crystal, symmetry, case, theory, remark, result
Li2Ni12P7, "P-6, hexagonal", r2SCAN-relaxed structure, DFT (PBEsol), -, "specific Sharvin conductance, (0001) plane 0.544 ×10¹⁵ S/m²; specific Sharvin conductance, (10-10) plane 0.333 ×10¹⁵ S/m²; specific Sharvin conductance, (11-20) plane 0.333 ×10¹⁵ S/m²; specific Sharvin conductance, (10-11) plane 0.508 ×10¹⁵ S/m²"
α-Ti, "P6_3/mmc, hexagonal", substitutional vanadium dopant, r2SCAN meta-GGA, -, "local magnetic moment on the solute atom 1.8 Bohr magnetons; difference in total spin moment between the defective and perfect supercells, M(defect) − M(perfect) 1.4 Bohr magnetons"
TiSi2, Fddd, "Cl trapped at a vacancy of Si, Cl next to 5 Ti and 9 Si", r²SCAN+rVV10 on rescaled r²SCAN geometries, not checked against measurements, "interstitial Cl–vacancy binding energy without zero-point correction (positive = attractive) 4.98 eV; Cl–vacancy binding energy (relative to interstitial Cl, positive for attraction, with r2SCAN ZPE correction) 4.98 eV"
Ga-P bond breaking by OH⁻(aq) in GaP modeled as a Ga(OH)2(H2O)-PH2 cluster, -, "with 2 extra water molecules treated explicitly, 1 mol L⁻¹ etchant, via hydrolysis", r²SCAN-D4/SMD//B3LYP-D4, "this method missed its lab check; the change with temperature is unreliable; the metal has fewer neighbors than in many solids, so may react far more easily than its film; the metal may hold too few waters; ωB97M-V's barriers on metals are below measured ones", log10 of the Eyring rate constant per bond (s⁻¹) at 80 °C and 1 M etchant -1.0
rutile O2Ti, -, "substitutional Al impurity at the Ti site, charge +1, spin 1, about Cs symmetry, nucleus: Ti with 6 O at 1.83 to 2.15 Å, 2.15 Å from the atom with the most spin", r²SCAN on HSE06 geometries, in a test radical the isotropic part was over 25% off the all-electron value, "⁴⁷Ti isotropic hyperfine coupling constant 4.02 MHz; axial component of the ⁴⁷Ti hyperfine tensor, (A∥ − a_iso)/2 -0.06 MHz"
non-crystalline In–Ga–Zn oxide with [In]:[Ga]:[Zn] = 1:1:2, -, "O atom (bonded to 1 In, 1 Ga and 1 Zn at 1.81 to 2.22 Å), melt-quench model no. 1, without defects", LAK on r²SCAN geometries, such values missed their lab check; a learned potential made the glass, C_Q (e²qQ/h) of ¹⁷O 4.09 MHz
amorphous InGaZnO4 of low density (4.75 g/cm³), -, metal atom (of those within 4 Å) whose 1s level changes most at interstitial H (charge +1), HSE06 ΔSCF on r²SCAN geometries, "not checked against measurements; a learned potential made the glass; without the cell's charged background, about 0.2 eV higher per unit of positive charge; some sites include a lasting rearrangement of the glass", "average In 3d binding energy shift of the 7 In atoms coordinated by 5 O, with respect to the In average in the defect-free film 0.39 eV; average In 3d binding energy shift of the 3 In atoms coordinated by 6 O, with respect to the In average in the defect-free film 0.36 eV"
non-crystalline In–Ga–Zn oxide with [In]:[Ga]:[Zn] = 3:1:2, -, "Zn atom (neighbours O at 1.92, 1.95, 2.07 and 2.12 Å; H at 1.79 Å; nearest metal In at 3.12 Å; 1.79 Å from the defect) at interstitial H (charge 0; as H on metal; nearest metals Zn at 1.7 Å, Zn at 1.8 Å, Zn at 3.0 Å, In at 3.6 Å and In at 3.7 Å)", HSE06 on r²SCAN geometries, a learned potential made the glass; the structure isn't a minimum in HSE06; this form is never the stable one in HSE06, integrated s spin density within the atom's PAW sphere -0.021 electrons; p-orbital spin population in the atom's PAW sphere -0.011 electrons; d-projected spin population within the atomic PAW sphere 0.104 electrons
*AlClF → *AlCl + *F on the Al/Rh-terminated RhAl(110) facet, -, -, optB88-vdW//rev-vdW-DF2, the same calculation in rev-vdW-DF2 missed its lab check, activation energy (E_a) relative to the adsorbed reactant state 0.82 eV
the gas-phase dissociative ionization e⁻ + MgCl(OiPr) → Mg(OiPr) + Cl⁺ + 2 e⁻, -, -, B2GP-PLYP-D3(BJ)//ωB97X-D3(BJ), not checked against measurements, thermochemical threshold at 0 K 17.59 eV
amorphous SiCN:H dielectric whose H atomic fraction is 39% (represented by Si36N22C28H54), -, "reaction Si-C + H2S → Si-SH + H-C of one molecule with one Si-C bond, at one 1.89 Å bond picked for a low transition state and for a low product, with the attacked Si bonded to 1 H, 1 N and 2 C, and the leaving C to 1 H and 3 Si at angles of 90°, 110° and 146° to the bond", r²SCAN on r²SCAN+rVV10 geometries, "barely checked against measurements; the glass is a bond-switching model; probably about 0.2 eV too low, to judge by coupled cluster on molecules", TS energy (relative to the isolated molecule and bare glass) 1.49 eV; activation energy E_a from the lowest-energy pre-reaction state at the bond 1.67 eV
aqueous cleavage of the Si-H bond of Si(NH2)3-H (a cluster model of hydrogen-rich nitride or polysilazane) by OH⁻, -, "3 extra explicit H2O, [etchant] = 1 M, associative pathway", DLPNO-CCSD(T)/CBS//B3LYP-D4 plus ωB97M-V/SMD solvation, this method missed its lab check; the change with temperature is unreliable, log10 of the Eyring rate constant per bond (s⁻¹) at 80 °C and 1 M etchant 1.1
CsCu4Se3, P4/mmm, r2SCAN structure, r²SCAN + SOC, -, "ρ₀λ product along a (constant mean free path approximation) 24.4 ×10⁻¹⁶ Ω m²; (ρ₀λ)_c, constant mean free path 148 ×10⁻¹⁶ Ω m²; ρ·λ (constant-MFP model, with ρ taken as 3/Tr σ) 33.8 ×10⁻¹⁶ Ω m²"
"orthorhombic antipolar ZrO2 (space group No. 61, Pbca) containing scandium on 6.25% of its cation sites and charge-balancing oxygen vacancies on 1.56% of its O sites", -, "polar-phase (001) in-plane lattice, ε_∥ = 0%, this phase in its lowest-energy epitaxial orientation, single quasirandom Zr30Sc2O63 supercell", r²SCAN+rVV10, -, effective coordination number of Sc 6.3; mean bond length around Sc 2.141 angstrom; effective coordination number of Zr 6.8; mean bond length around Zr 2.144 angstrom; effective coordination number of O 3.4; mean bond length around O 2.142 angstrom
single gas-phase pair of neutral Kr and Rb atoms, -, "lowest-lying state found, unrestricted orbitals", scalar-relativistic r²SCAN, -, ⟨S^2⟩ at 0.7 Å separation 0.75; ⟨S^2⟩ at 0.8 Å separation 0.75; ⟨S^2⟩ at 0.9 Å separation 0.75; ⟨S^2⟩ at 1 Å separation 3.75; ⟨S^2⟩ at 1.1 Å separation 3.75; ⟨S^2⟩ at 1.2 Å separation 3.75
non-crystalline In–Ga–Zn oxide with [In]:[Ga]:[Zn] = 2:1:2, -, "In atom (with a share of the trapped electrons; neighbours O at 2.08, 2.12, 2.25 and 2.31 Å; nearest metal In at 2.93 Å; 2.76 Å from the defect) at interstitial H (charge -1; as a hydroxyl; nearest metals Zn at 2.4 Å, Ga at 2.5 Å, Ga at 2.6 Å, In at 2.8 Å and Ga at 2.8 Å)", r2SCAN meta-GGA, "such values missed their lab check, which had only other elements; a learned potential made the glass; the structure isn't a minimum in HSE06; it may ionize in a larger cell; metals trap two of the electrons, and in HSE06 such forms are almost never as stable as charge +1; includes a lasting rearrangement of the glass; the sign means little, as η is near 1", C_Q (e²qQ/h) of ¹¹⁵In 205 MHz; EFG asymmetry parameter η 0.82
polar Pca2₁ orthorhombic Hf0.5Zr0.5O2, -, "(111) thin film under -2% epitaxial strain, equal biaxial, one Hf16Zr16O64 SQS supercell, single-domain, Cartesian 1 along the longest lattice vector of the polar cell, 3 along +P with fluorite as the zero of polarization", r2SCAN meta-GGA, not checked against measurements, stiffness tensor element c11 428 GPa; stiffness tensor element c22 420 GPa; stiffness tensor element c33 402 GPa; stiffness tensor element c23 141 GPa; stiffness tensor element c13 133 GPa; stiffness tensor element c12 175 GPa
amorphous In-Zn-O with In:Zn = 1:1, -, "In atom (bonded to 6 O at 2.18 to 2.28 Å), melt-quench model no. 2, without defects", HSE06 on r²SCAN geometries, "such values missed their lab check, which had only other elements; a learned potential made the glass", C_Q (e²qQ/h) of ¹¹⁵In 182 MHz
Ca2Pd2Ag, Immm, "r2SCAN structure, axes a < b < c", r²SCAN + SOC, -, average carrier speed at the Fermi level 8.07 ×10⁵ m/s
reaction of HF2⁻ with the SiGe oxide model cluster SiF3-OGe(OH)3 in water that breaks the Si–O bond, -, "associative pathway, second alternative to the lowest one located, 3 additional explicit waters, etchant concentration 1 mol/L", LC-ωPBE-D3(BJ)/SMD//B3LYP-D4, "this method missed its lab check; rough, as a constrained structure stands in for a saddle", Gibbs free energy of activation ΔG‡ at 25 °C for the greatest climb from the reactants or any previously reached minimum 31.0 kJ/mol
the gas-phase reaction BMe3(C2H4) → BMe3 + C2H4, -, -, PBE0-D3(BJ), this method missed its lab check; a ligand is only loosely held, bond dissociation enthalpy (BDE) at 298 K 4.4 kJ/mol; entropy of reaction at 298 K and 1 bar 103 J/(mol K)
NiAl, Pm-3m, Rh on Ni's site, r2SCAN meta-GGA, not checked against measurements, "ΔE_f relative to the most stable Rh site (Ni-rich limit set by E_f = 0 for a native defect) 0.00 eV; ΔE_f relative to the most stable Rh site (Al-rich limit set by E_f = 0 for a native defect) 0.00 eV; formation energy relative to the most stable Rh site, at the midpoint of the chemical potential range 0.00 eV"
amorphous Al2O3 with 7.2 OH per nm², -, "C atom (bonded to 3 H and O) of intact adsorbed SiMe3(OMe), coverage 0.90 per nm²", HSE06 ΔSCF on r²SCAN+rVV10 geometries, "not checked against measurements; one small patch, and a learned potential made the glass; the surface is metastable, as it has a lower form", core-level C 1s binding-energy shift (relative to C bonded to 3 H and O in gaseous SiMe3(OMe)) 0.08 eV
MoSi2, "I4/mmm, tetragonal", "randomly distributed substitutional Mo on Si sites, 3.2 defects per 100 lattice sites, i.e. 5% of the Si sublattice", LDA on PBEsol geometries, "run without spin, though such a defect may be magnetic", "electronic density of states at the Fermi energy, N(E_F) 0.24 states/(eV atom)"
"monoclinic (P21/c) Hf0.5Zr0.5O2 with Ga on 3.12% of the cation sites, Sc on 3.12% of the cation sites and compensating vacancies on 1.56% of the O sites", -, "stress-free, one quasi-random Hf15Zr15GaScO63 cell", r²SCAN+rVV10, -, average Bader charge of Ga 2.00 e; average Bader charge of Hf 2.72 e; average Bader charge of Zr 2.68 e; average Bader charge of Sc 2.12 e; average Bader charge of O -1.35 e
reaction acac* → CH3CCHC(CH3)O* + O* on Al-terminated θ-CuAl2(001), -, acac: acetylacetonate, RPBE//rev-vdW-DF2, the surface itself rearranges, activation energy (E_a) relative to the adsorbed reactant state 0.07 eV
amorphous HfOF2 (a-HfOF2), -, "reaction HfBr2* + 2 F* → Hf vacancy + HfF2Br2(g) at a top Hf atom (originally bonded to 6 F), surface unit cell of 1.39 nm²", RPBE//r²SCAN+rVV10, not checked against measurements; one site of one small amorphous model, etch product desorption energy 0.18 eV
decomposition of surface-bound CH2C(CH)C(CH2)CH2 to CH2C(CH2)C(CH)CH* and H* on Ru/Si-terminated CsCl-type RuSi (110), -, -, rev-vdW-DF2, not checked against measurements; the surface itself rearranges, reaction energy for separately adsorbed reactants and products 0.21 eV
bare (100) face of TiN, -, "bis(cyclopentadienyl)ruthenium adsorbed on a full inhibitor layer of pyridine (bound by pyridine → C5H4N* + ½ H2; 4.5 per nm²), 1.78 nm² surface unit cell", transition-state theory on optB88-vdW//r²SCAN+rVV10, not checked against measurements; with estimated vibrations, "E_a(molecular desorption, 250 °C) in the Arrhenius rate law 0.63 eV; log10(k_des/s⁻¹) for molecular desorption at 150 °C 8.8; log10(k_des/s⁻¹) for molecular desorption at 250 °C 10.3; log10(k_des/s⁻¹) for molecular desorption at 350 °C 11.2"
amorphous WO3 with 4.1 OH/nm² (model of the native oxide on W), -, "reaction O-H* + Ru(tmm)(CO)3 → O-Ru(CO)3(tmm·H)* (Ru(tmm)(CO)3 = tricarbonyl(trimethylenemethane)ruthenium) at a full inhibitor layer of (dimethylamino)trimethylsilane (bound by SiMe3(NMe2) + H* → SiC3H9* + C2H7N; 2.7 per nm²), less one molecule per cell,, 1.46 nm² surface unit cell", HSE06-D3(BJ)//r²SCAN+rVV10, not checked against measurements; one patch of a glass that a learned potential made, "reaction energy before product desorption, relative to the separated reactants 1.31 eV"
Si(100)-(2×1):H with H–Si–Si–H dimers, -, "Al atom (in C2H6Al; bonded to 2 C, and to Si of the surface) of reacted AlHMe2 (inserted into a surface Si-Si bond), at a coverage of 0.85/nm²", r²SCAN on r²SCAN+rVV10 geometries, other products may be lower, "Bader effective charge of aluminum in the ground state 2.14 e; QTAIM charge of Al in the presence of the core hole, including the hole's charge 1.52 e; number of electrons gained by the adsorbate on core-hole formation from Bader analysis, which overestimates the charge transfer 1.09"
a regular O atom near the interface of amorphous Al2O3 on ZnO(11-20), -, "0.8 Å into the amorphous Al2O3 from interface 2, total charge +1, reaction: O-H → H on another O, sought towards the channel's middle", HSE06 hybrid DFT, one path at one site in one model; the products have a lower arrangement; not checked against measurements, reverse barrier 0.96 eV; reaction energy 0.25 eV